r²SCAN+SOC run on PtNb2 (space group I4/mcm), (001) in-plane biaxial strain of -1.6% finished: density of states within about 0.2 eV of the Fermi energy = 0.855 states/eV per atom, elastic strain energy = 12.98 meV/atom, average in-plane normal stress (+ tensile, − compressive) = -7.431 GPa
DFT (PBEsol) run on Mo2Si2C (space group P63/mmc) finished: calculated bandgap energy = 0.00 eV